First-principles data

When the recoil ejection of AlCl from the surface of reconstructed amorphous Al2O3 with OH, plus 0.9 HCl per nm² (kick along the outward normal to the group fragment of 1 Al and 1 Cl as a whole, which has 4 Al-O bonds to the surface and whose Al lies 2.50 Å below the highest atom, 1.11 nm² cell at 0 K) is calculated with PBEsol on r2SCAN geometries (remark: not checked against measurements; a learned potential made the glass), the frozen-atom removal energy (to take neutral fragment of 1 Al and 1 Cl far away with every atom frozen) is 11.82 eV.
When the recoil ejection of SiF(OH) from the surface of rearranged form of amorphous SiO2 with OH, then modified (added HF: 0.7 per nm²) (kick along the outward normal to the group SiF(OH) as a whole, which has 2 Si-O bonds to the surface and whose Si lies 2.58 Å below the highest atom, 1.45 nm² cell at 0 K) is calculated with r2SCAN (remark: not checked against measurements; a learned potential made the glass), the frozen-atom removal energy (to take neutral SiF(OH) far away with every atom frozen) is 10.99 eV.
We ran RPBE on r2SCAN geometries on the recoil ejection of NH from the surface of AlN(10-10) with one NH2 on each top Al and one H on each top N (T = 0 K, supercell area 0.93 nm², outward normal recoil of the whole NH species, with its N atom 2.61 Å deeper than the topmost atom and 3 N–Al bonds to the surface) (remark: not checked against measurements) and found that its frozen-atom removal energy (to take neutral NH far away with every atom frozen) is 7.03 eV.
When the recoil ejection of SiCl from the surface of 2×1 reconstructed Si0.5Ge0.5(100) surface, each dimer atom bearing one H, with Cl substituted for H at a density of 4.9 per square nanometre (T = 0 K, supercell area 1.22 nm², outward normal recoil of the whole SiCl species, with its Si atom 2.03 Å deeper than the topmost atom and 3 Si–Ge bonds to the surface) is calculated with PBEsol on r2SCAN geometries (remark: not checked against measurements), the frozen-atom removal energy (to take neutral SiCl far away with every atom frozen) is 5.72 eV.
When the recoil ejection of HfF from the surface of rearranged form of amorphous HfO2 with F, then modified (O replaced by 2 F: 1.7 per nm²) (outward normal recoil of the whole HfF group, 1 Hf-O and 6 Hf-F bonds to the surface, Hf 1.76 Å below the highest atom, 1.19 nm² cell at 0 K) is calculated with r2SCAN+rVV10 on r2SCAN geometries (remark: not checked against measurements; a learned potential made the glass), the frozen-atom removal energy (to take neutral HfF far away with every atom frozen) is 22.19 eV.
We ran r2SCAN+rVV10 on r2SCAN geometries on the recoil ejection of N from the surface of clean Cu(111) + 9.1 N/nm² (outermost N atom with 3 N-Cu bonds to the surface, recoil along the outward surface normal, 0.66 nm² cell, 0 K) (remark: the same calculation in r2SCAN missed its lab check on differences between elements' cohesive energies) and found that its frozen-atom removal energy (to take neutral N far away with every atom frozen) is 5.52 eV.
We ran r2SCAN on the recoil ejection of H from the surface of 4H-SiC(0001), with one OH on each top Si atom (0.98 nm² slab at 0 K, outermost H launched along the outward normal, 1 bond to substrate O) (remark: not checked against measurements) and found that its frozen-atom removal energy (to take neutral H far away with every atom frozen) is 5.33 eV.
When the recoil ejection of Ga from the surface of GaP(110) surface without adsorbates (Ga recoil perpendicular to and away from the surface, site 0.60 Å below the outermost atom, 3 Ga–P surface bonds, cell area 1.25 nm², 0 K) is calculated with RPBE on r2SCAN geometries (remark: not checked against measurements), the frozen-atom removal energy (to take neutral Ga far away with every atom frozen) is 5.53 eV.
We ran r2SCAN on the recoil ejection of SiO from the surface of (10-10) facet of β-Si3N4, bare before replacement of 2 N by 3 O at 3.0 nm⁻² (Si at z_top − 0.88 Å (z_top = highest atom), SiO kicked as one unit along the outward normal with its shared ligands, bonded to the surface via 2 Si-N, 1 Si-O and 1 O-Si, A = 1.32 nm², T = 0 K) (remark: not checked against measurements) and found that its frozen-atom removal energy (to take neutral SiO far away with every atom frozen) is 13.86 eV.
When the recoil ejection of GaCl from the surface of GaN(0001) at an Cl coverage of 3/4 relative to the outermost Ga atoms (Ga at z_top − 2.12 Å (z_top = highest atom), GaCl kicked as one unit along the outward normal with its shared ligands, bonded to the surface via 3 Ga-N, 1 Ga-Cl and 1 Cl-Ga, A = 1.05 nm², T = 0 K) is calculated with RPBE on r2SCAN geometries (remark: not checked against measurements), the frozen-atom removal energy (to take neutral GaCl far away with every atom frozen) is 5.67 eV.
When the recoil ejection of WF from the surface of clean W(110) + 7.1 F/nm² (outward-normal kick to the whole WF group incl. shared ligands, 10 W-W, 1 W-F and 1 F-W bonds to the surface, W 1.55 Å below the highest atom, 0.85 nm² cell, 0 K) is calculated with r2SCAN+rVV10 on r2SCAN geometries (remark: the same calculation in r2SCAN missed its lab check on differences between elements' cohesive energies), the frozen-atom removal energy (to take neutral WF far away with every atom frozen) is 10.28 eV.
We ran r2SCAN on the recoil ejection of N from the surface of clean Mo(100) + 2.5 N/nm² (outermost N atom with 5 N-Mo bonds to the surface, recoil along the outward surface normal, 0.79 nm² cell, 0 K) (remark: this method missed its lab check on differences between elements' cohesive energies; r2SCAN probably overstates the slab's magnetism) and found that its frozen-atom removal energy (to take neutral N far away with every atom frozen) is 7.66 eV.
We ran r2SCAN+rVV10 on r2SCAN geometries on the recoil ejection of O from the surface of clean Ru(0001) + 5.3 O/nm² (outermost O atom with 3 O-Ru bonds to the surface, recoil along the outward surface normal, 0.76 nm² cell, 0 K) (remark: the same calculation in r2SCAN missed its lab check on differences between elements' cohesive energies) and found that its frozen-atom removal energy (to take neutral O far away with every atom frozen) is 5.50 eV.
We ran r2SCAN on the recoil ejection of TiF4 from the surface of bare TiN(100) modified by 3:1 F-for-N replacement (2.8/nm²) (kick along the outward normal to the entire TiF4 group with the ligands it shares with neighbours, 1 Ti–N and 4 F–Ti surface bonds, Ti 0.20 Å beneath the top atom, cell area 0.71 nm², 0 K) (remark: not checked against measurements) and found that its frozen-atom removal energy (to take neutral TiF4 far away with every atom frozen) is 8.21 eV.
When the recoil ejection of AlO from the surface of clean Al(110) + 1.1 O/nm² (kick along the outward normal to the group AlO as a whole with ligands that it shared with its neighbours, which has 6 Al-Al and 2 O-Al bonds to the surface and whose Al lies 0.43 Å below the highest atom, 0.90 nm² cell at 0 K) is calculated with r2SCAN+rVV10 on r2SCAN geometries (remark: the same calculation in r2SCAN missed its lab check on differences between elements' cohesive energies), the frozen-atom removal energy (to take neutral AlO far away with every atom frozen) is 6.12 eV.
We ran RPBE on r2SCAN geometries on the recoil ejection of HF from the surface of surface obtained by adding 6.3 HF units per nm² to clean Ge(100) with p(2×2) dimer buckling (HF kicked as a whole along the outward surface normal, no covalent bonds to the surface, F outermost, 1.28 nm² cell, 0 K) (remark: the same calculation in r2SCAN missed its lab check on differences between elements' cohesive energies) and found that its frozen-atom removal energy (to take neutral HF far away with every atom frozen) is 0.79 eV.
When the recoil ejection of O from the surface of bare rutile TiO2(110) (kick 50° from the outward normal at a random open azimuth to the O atom, which has 2 O-Ti bonds to the surface and is outermost, 1.15 nm² cell at 0 K) is calculated with PBEsol on r2SCAN geometries (remark: not checked against measurements), the frozen-atom removal energy (to take neutral O far away with every atom frozen) is 8.54 eV.
When the recoil ejection of H from the surface of (110)-oriented Si slab with one Si-H bond per top atom, to which 3.2 HCl per nm² is then added (H bonded to 1 surface Si atom and 0.97 Å lower than the highest atom, initial velocity along the outward normal, 1.25 nm² supercell, T = 0 K) is calculated with r2SCAN (remark: this method missed its lab check on differences between elements' cohesive energies), the frozen-atom removal energy (to take neutral H far away with every atom frozen) is 3.73 eV.
When the recoil ejection of O from the surface of rearranged form of fluorinated β-Ga2O3(010), with terminal F and bridging F (O recoil perpendicular to and away from the surface, site 1.75 Å below the outermost atom, 3 O–Ga surface bonds, cell area 1.37 nm², 0 K) is calculated with r2SCAN+rVV10 on r2SCAN geometries (remark: not checked against measurements), the frozen-atom removal energy (to take neutral O far away with every atom frozen) is 8.09 eV.
When the recoil ejection of C from the surface of free sheet of graphene (kick along the outward normal to the C atom, which has 3 C-C bonds to the surface and is outermost, 3.91 nm² cell at 0 K) is calculated with r2SCAN+rVV10 on r2SCAN geometries (remark: the same calculation in r2SCAN missed its lab check on differences between elements' cohesive energies; may be of another electronic state than r2SCAN's), the frozen-atom removal energy (to take neutral C far away with every atom frozen) is 15.54 eV.
When the recoil ejection of GaF from the surface of F-for-OH exchanged (6.9 nm⁻²) reconstructed amorphous InGaZnO4 with OH (kick along the outward normal to the group GaF as a whole with ligands that it shared with its neighbours, which has 3 Ga-O, 1 Ga-F and 1 F-In bonds to the surface and whose Ga lies 1.70 Å below the highest atom, 1.16 nm² cell at 0 K) is calculated with PBEsol on r2SCAN geometries (remark: not checked against measurements; a learned potential made the glass), the frozen-atom removal energy (to take neutral GaF far away with every atom frozen) is 9.05 eV.
When the recoil ejection of SO from the surface of monolayer of MoS2, then modified (added O: 8.6 per nm²) (kick along the outward normal to the group SO as a whole, which has 2 S-O bonds to the surface and whose S lies 3.25 Å below the highest atom, 1.40 nm² cell at 0 K) is calculated with r2SCAN+rVV10 on r2SCAN geometries (remark: not checked against measurements), the frozen-atom removal energy (to take neutral SO far away with every atom frozen) is 4.83 eV.
When the recoil ejection of Pt from the surface of clean (111)-oriented platinum surface (Pt in the outermost position with 9 Pt–Pt bonds to the surface, given a kick 25° off the outward normal in a randomly chosen open azimuth, supercell area 0.80 nm², 0 K) is calculated with r2SCAN (remark: this method missed its lab check on differences between elements' cohesive energies; r2SCAN probably overstates the slab's magnetism), the frozen-atom removal energy (to take neutral Pt far away with every atom frozen) is 7.06 eV.
We ran RPBE on r2SCAN geometries on the recoil ejection of InF from the surface of fluorinated bixbyite In2O3(111), with 10.1 F per nm² (kick along the outward normal to the group InF as a whole with ligands that it shared with its neighbours, which has 2 In-O, 3 In-F and 1 F-In bonds to the surface and whose In lies 1.32 Å below the highest atom, 1.78 nm² cell at 0 K) (remark: not checked against measurements) and found that its frozen-atom removal energy (to take neutral InF far away with every atom frozen) is 7.24 eV.